Calculated properties

Within DFT-r2SCAN, PdTi₂Se₄ in C2/m, no. 12 is found to have an elastic constant (C44) of 45.6 GPa, an elastic constant (C55) of 37.1 GPa, an elastic constant (C66) of 19.2 GPa, an elastic constant (C15) of 1.2 GPa, an elastic constant (C25) of 5.6 GPa and an elastic constant (C35) of -6.0 GPa.
MgTiZn in P4/nmm was studied in DFT-r2SCAN, where its elastic constant (C11) equals 87.9 GPa, its elastic constant (C12) equals 53.7 GPa, its elastic constant (C13) equals 45.2 GPa, its elastic constant (C33) equals 107 GPa, its elastic constant (C44) equals 63.0 GPa and its elastic constant (C66) equals 66.5 GPa.
Within DFT-r2SCAN, Y₆NS₅ in C2/m, no. 12 is found to have an elastic constant (C11) of 183 GPa, an elastic constant (C12) of 54.2 GPa, an elastic constant (C13) of 69.5 GPa, an elastic constant (C22) of 181 GPa, an elastic constant (C23) of 69.7 GPa and an elastic constant (C33) of 159 GPa.
Within DFT-r2SCAN, Ca₂LaGa₄ in Immm, no. 71 is found to have an elastic constant (C11) of 125 GPa, an elastic constant (C12) of 22.9 GPa, an elastic constant (C13) of 27.4 GPa, an elastic constant (C22) of 75.6 GPa, an elastic constant (C23) of 36.4 GPa and an elastic constant (C33) of 92.9 GPa.
TiGeO3 in R-3 was studied in r²SCAN+U+rVV10, where its elastic constant (C15) equals -3.7 GPa.
MnAs₂Se₄ in C2/m, no. 12 was studied in r²SCAN+rVV10, where its elastic constant (C11) equals 58.8 GPa, its elastic constant (C12) equals 33.2 GPa, its elastic constant (C13) equals 7.9 GPa, its elastic constant (C22) equals 97.0 GPa, its elastic constant (C23) equals 13.6 GPa and its elastic constant (C33) equals 35.2 GPa.
Within DFT-r2SCAN, CaLa₃Ru in Pm3̄m, no. 221 is found to have an elastic constant (C11) of 62.1 GPa, an elastic constant (C12) of 27.9 GPa and an elastic constant (C44) of 16.2 GPa.
Within DFT-r2SCAN, Ba₂Mg₃In₄Al in P4̄m2, no. 115 is found to have an elastic constant (C11) of 65.9 GPa, an elastic constant (C12) of 16.1 GPa, an elastic constant (C13) of 29.2 GPa, an elastic constant (C33) of 62.7 GPa, an elastic constant (C44) of 25.5 GPa and an elastic constant (C66) of 25.2 GPa.